First-principles data

With GFN1-xTB (tight binding), we obtain for Mo4Se4TeS3 (Cm, #8) (+3% axial strain along [100] at fixed cross-section) (remark: doubtful) a directionally averaged hole effective mass (harmonic mean) of 1.626 m0.
With GFN1-xTB (tight binding), we obtain for WMoS2Se2 (P-6m2) (at 2 GPa) an average volume per atom of 17.6 Å^3/atom.
With GGA-PBEsol, we obtain for Al2AsSb (R3m) (+0.5% biaxial strain in the (0001) plane) an elastic strain energy of 0.500 meV/atom and a ⟨σ∥⟩ (tension positive) of 0.640 GPa.
With GGA-PBE, we obtain for In3NiSn (Cm) a formation energy from the elements of 0.05 eV atom⁻¹.
Calculations on CdSnO3 (cadmium metastannate) (C2/m, #12) (+1.6% (100) biaxial strain) with GGA-PBEsol yield a directionally averaged hole effective mass (harmonic mean) of 2.843 m0, an elastic strain energy of 2.724 meV/atom and a ⟨σ∥⟩ (tension positive) of 2.158 GPa.
With r²SCAN, we obtain for TiTa (Pmmn) a density of states N(E) averaged over approximately EF ± 0.4 eV of 1.090 states/eV per atom.
With GGA-PBE, we obtain for BaMnS3 (P63/mmc) (spins ferromagnetic) a total magnetic moment per atom of 0.59 μB per atom.
Calculations on BaCaMg4P4 (P2/m, #10) with GGA-PBEsol yield a ρ of 2.876 g/cm3, a nearest-neighbor distance averaged over all atoms of 2.677 Å, an a-axis length of 7.229 Å, a lattice parameter b of 4.284 Å, a c of 7.429 Å and a lattice parameter β (conventional cell) of 90.29 °.
Calculations on ordered Si0.625Ge0.375 (P-43m, #215) (-1.2% (111) biaxial strain) with Tersoff (force field) yield an average volume per atom of 20.6 Å^3/atom.
With PBE+U, we obtain for Gd2VB2 (Pnma, #62) an average volume per atom of 19.1 Å^3/atom.
With GGA-PBEsol, we obtain for ordered GeSe0.5Te0.5 (P3m1, #156) (under uniaxial strain of +1.5% in the [11-20] direction) a mean transverse strain ε_trans of -0.461 %.
With AM05, we obtain for GaAl2B3N6 (P3m1, #156) (shear strain of +3% between the [11-20] and [1-100] directions) a conduction-band effective mass of 0.57 m0.
With PET-OMat-S (machine-learned potential), we obtain for TaCoAl10 (R-3, #148) (remark: without LO-TO splitting) a highest phonon wavenumber at q = 0 (without LO–TO splitting) of 392 1/cm.
With GGA-PBE, we obtain for Cs3AgS (P63/mmc, #194) a theoretical lowest direct band-gap energy E_dir of 1.734 eV.
Calculations on GaAlO3 (R32, #155) with GGA-PBE yield a formation energy from the elements of -2.38 eV atom⁻¹.
Calculations on MgAl (R-3m, #166) with MACE-MPA-0 (machine-learned potential) yield an average volume per atom of 19.6 Å^3/atom.
Calculations on BaWO3 (Pm-3m) with r2SCAN+rVV10 yield an average volume per atom of 13.1 Å^3/atom.
Calculations on CoNi2Pd2 (R3m, #160) (at the lattice parameters of CoNi2Cu2) with vdW-DF yield a theoretical band-gap energy of 0.00 eV.
Calculations on NiAg (P-6m2) with PET-OMat-S (machine-learned potential) yield a min. optical phonon freq. at Γ (imag. as negative) of 96.29 1/cm.
Calculations on ordered Cd0.25Zn0.75Te (Cm, #8) (-1.5% (001) biaxial strain) with GGA-PBEsol yield a theoretical band-gap energy of 0.97 eV.
With LDA, we obtain for CsAlF4 (cesium tetrafluoroaluminate) (I-4m2, #119) a formation energy from the elements of -3.53 eV atom⁻¹.
Calculations on ordered Ge1.5Si1.5N4 (R3, #146) (+1% (0001) biaxial strain) with PBE+D3(BJ) yield a theoretical band-gap energy of 2.58 eV.
Calculations on half-Heusler IrMnSb (under uniaxial strain of +1.2% in the [001] direction) with MACE-MPA-0 (machine-learned potential) yield an elastic strain energy of 0.862 meV/atom and a σ_uniaxial (tensile > 0) of 1.199 GPa.
Calculations on Cu2InGaS4 (I-4, #82) with GGA-PBEsol yield a theoretical band-gap energy of 0.40 eV.
Calculations on ordered ZnSe0.5Te0.5 (P3m1, #156) (4 GPa) with PW91 (remark: without LO-TO splitting) yield a highest phonon wavenumber at q = 0 (without LO–TO splitting) of 241 1/cm.
Calculations on SnSi2Ge3 (P3m1, #156) (under uniaxial strain of -1% in the [0001] direction) with GFN1-xTB (tight binding) yield an elastic strain energy of 0.835 meV/atom and a σ_uniaxial (tensile > 0) of -1.079 GPa.
With PBE0@PBE, we obtain for In2GaAl3N6 (Cm, #8) a theoretical band-gap energy of 3.27 eV.
With GGA-PBE, we obtain for Co3Ag2Cu (P3m1, #156) (+0.8% (0001) biaxial strain) a total magnetic moment per atom of 0.81 μB per atom.
Calculations on ordered PtGe0.375Si0.625 (Cm, #8) (at the lattice parameters of Ni8Ge3Si5) with GGA-PBE yield a density of states N(E) averaged over approximately EF ± 0.4 eV of 0.205 states/eV per atom.
Calculations on ordered Hf0.25Ti0.75Si2 (C222, #21) with PET-MAD-S 1.6 (machine-learned potential) yield a Hill shear modulus of 105.0 GPa and a modulus of elasticity (Hill average) of 248.0 GPa.
With GGA-PBE, we obtain for rock-salt ZrN (Fm-3m) (+3% uniaxial strain along [111], other dimensions held) a min. optical phonon freq. at Γ (imag. as negative) of 441.8 1/cm.
With PW91, we obtain for ilmenite-type MnNiO3 (R-3, #148) (under uniaxial strain of +1.5% in the [1-100] direction) (remark: not the ground state; doubtful) a directionally averaged hole effective mass (harmonic mean) of 1.637 m0.